First-principles data

1. InGaZnO4 quenched into the amorphous state at 3 K ps⁻¹, O atom (bonded to 1 In, 2 Ga and 1 Zn; 3.68 Å from the defect) at interstitial H (charge +1; as a hydroxyl; nearest metals In at 2.6 Å, Zn at 2.6 Å, In at 2.6 Å, Ga at 2.7 Å and Zn at 2.9 Å): DFT-r2SCAN (remark: not checked against measurements; a learned potential made the glass; includes a lasting rearrangement of the glass; without the cell's charged background, about 0.2 eV higher per unit of positive charge; with the core hole its sign may differ) O 1s binding energy shift without final-state effects, relative to the O average in the defect-free film 0.27 eV, O 1s binding energy shift in the initial-state approximation, relative to the same atom without the defect 0.14 eV